DFT results

| Formula | Space group | System | Functional | Remark | Result |
|---|---|---|---|---|---|
| orthorhombic Ba$_3$SrCa$_4$Bi$_4$S$_2$ | Amm2 | - | r²SCAN | doubtful | hole effective mass (harmonic mean over directions) 0.468 m0 |
| orthorhombic Ag$_2$GeSiTe$_4$ | Fmm2 | - | HSE | - | bulk elastic modulus 35 GPa |
| SiGe3S4Se4 | P1 | - | HSE12 | - | calculated bandgap 3.55 eV |
| NbRu2RhAl2 | P4mm | Au substituting for Ru (8-fold site), 1 in 8 | r²SCAN | - | a 3.016 Å; c-axis lattice parameter 9.413 Å; mean dopant–neighbour distance over the 8 closest atoms 2.671 Å; relative change in volume per atom 0.494 % |